Calculations on a defect pair of Sc on the Al site and Zr on the Al site in aluminum nitride (AlN) (charge -1, spin 1, about Cs symmetry, nucleus: Al with 4 N at 1.87 to 1.88 Å, 2.89 Å from the atom with the most spin, mean of 2 alike) with PBEsol on HSE06 geometries (remark: the isotropic part lacks core polarization) yield an a_iso(²⁷Al) of 6.70 MHz and a ²⁷Al anisotropic hyperfine constant b (A∥ = a + 2b) of 0.81 MHz.
With HSE06 hybrid DFT, we obtain for Ga on Al's site next to N on O's site in θ-Al2O3 (space group C2/m) (charge 0, spin 1/2, on the Al site with 4 O at a mean 1.77 Å and the O site with 3 Al at a mean 1.79 Å, about C1 symmetry, nucleus: Al with 5 O at 1.88 to 2.02 Å and 1 N at 1.90 Å, 1.9 Å from the atom with the most spin) (remark: the isotropic part lacks core polarization) an a_iso(²⁷Al) of -29.3 MHz and a ²⁷Al anisotropic hyperfine constant b (A∥ = a + 2b) of 0.81 MHz.